Simulation summary

Calculations on Al$_{2}$Cd$_{3}$O$_{6}$ [R3m, no. 160] with vdW-DF-cx yield a N(E) within ~0.4 eV of E$_{F}$ of 0.189 states/eV per atom.